Calculated properties

compound; space group; functional; shear modulus (Hill average) [GPa]; Young's modulus (Hill average) [GPa]; Poisson's ratio (Hill average); longitudinal speed of sound in a polycrystal [km/s]; transverse speed of sound in a polycrystal [km/s]; elastic Debye temperature [K]
ordered Mg0.5Zn0.5Se0.75Te0.25; Pm; PET-OMAD-S (machine-learned potential); 17.28; 46.37; 0.342; 4.045; 1.984; 224.8